Computed values

compound, system, functional, remark, substitutional hydrogen energy relative to the most stable hydrogen state there [eV], energy difference between interstitial H and the most stable state of H there [eV]
H transport along the Σ5 (001) twist grain boundary in fcc Ir, -, DFT (PBEsol), the same calculation in r2SCAN missed its lab check, 0.97, 0.00
H diffusion along the coincidence interface of Cu(111) with β-Si3N4(0001), "coincidence-site match of 9:1 surface cells, θ = 0°, Si3N4 strain -0.3%, -0.3%", DFT (PBEsol), the same calculation in r2SCAN missed its lab check; an idealized interface, 0.77, 0.00
H diffusion along the Σ5 (310)[001] symmetric tilt grain boundary in fcc Au, -, r2SCAN meta-GGA, this method missed its lab check, 0.05, 0.00